Calculated properties

ordered Zr0.5Ti0.5In (P4/mmm, tetragonal) was studied in r²SCAN, where its interband ε2 (0.5 eV) equals 37, its interband ε2 (0.75 eV) equals 35, its interband ε2 (1 eV) equals 35, its interband ε2 (1.25 eV) equals 27, its interband ε2 (1.5 eV) equals 19 and its interband ε2 (2 eV) equals 16.

Within r²SCAN, Ba3Zn8Al3 (Immm, orthorhombic) is found to have an interband ε2 (0.5 eV) of 73, an interband ε2 (0.75 eV) of 47, an interband ε2 (1 eV) of 32, an interband ε2 (1.25 eV) of 30, an interband ε2 (1.5 eV) of 30 and an interband ε2 (2 eV) of 25.

Ti3CuAl2N (Fd-3m, cubic) was studied in r²SCAN, where its interband ε2 (3 eV) equals 13 and its interband ε2 (5 eV) equals 12.

NiRh4Ga3 (R-3m, rhombohedral) was studied in r²SCAN, where its interband ε2 (0.5 eV) equals 41, its interband ε2 (0.75 eV) equals 29, its interband ε2 (1 eV) equals 26, its interband ε2 (1.25 eV) equals 26, its interband ε2 (1.5 eV) equals 30 and its interband ε2 (2 eV) equals 23.

Within r²SCAN, CaPtSb (P-6m2, hexagonal) is found to have an interband ε2 (3 eV) of 11 and an interband ε2 (5 eV) of 7.1.

Sr2MgCu3As4 (P-4m2, tetragonal) was studied in r²SCAN, where its interband ε2 (3 eV) equals 13 and its interband ε2 (5 eV) equals 8.6.

ZrPt2Au (I4/mmm, tetragonal) was studied in r²SCAN, where its interband ε2 (0.5 eV) equals 0.33, its interband ε2 (0.75 eV) equals 0.49, its interband ε2 (1 eV) equals 2.6, its interband ε2 (1.25 eV) equals 12, its interband ε2 (1.5 eV) equals 23 and its interband ε2 (2 eV) equals 23.

Within r²SCAN, TiNbCuAu (P4mm, tetragonal) is found to have an interband ε2 (0.5 eV) of 45, an interband ε2 (0.75 eV) of 31, an interband ε2 (1 eV) of 26, an interband ε2 (1.25 eV) of 23, an interband ε2 (1.5 eV) of 26 and an interband ε2 (2 eV) of 32.

Within r²SCAN, Mg2PdAu (P4/mmm) is found to have an interband ε2 (3 eV) of 5.5 and an interband ε2 (5 eV) of 2.6.

La5MgCo2 (Immm) was studied in r²SCAN, where its interband ε2 (0.5 eV) equals 92, its interband ε2 (0.75 eV) equals 63, its interband ε2 (1 eV) equals 36, its interband ε2 (1.25 eV) equals 27, its interband ε2 (1.5 eV) equals 25 and its interband ε2 (2 eV) equals 18.

LaMg2Cu2 (C2/m, monoclinic) was studied in r²SCAN, where its interband ε2 (3 eV) equals 7.8 and its interband ε2 (5 eV) equals 4.7.

Mg2Ir5BeB2 (P4/mbm, tetragonal) was studied in r²SCAN, where its interband ε2 (3 eV) equals 11 and its interband ε2 (5 eV) equals 11.